First-principles data

formula  symmetry  method  formation energy [eV per atom]  measured
Zr3O4S2  I4/mmm  DFT-HSE06  -3.0  -
Y2MgSe4  Fd-3m  DFT-r2SCAN  -2.0  -
M-Nb2O5  I4/mmm  DFT-r2SCAN  -2.9  Nb2O5 (phase not stated): formation enthalpy -462.96 kcal/mol (298 K)
Ta3Nb2O11Cl2  Amm2  r²SCAN+D4  -2.8  -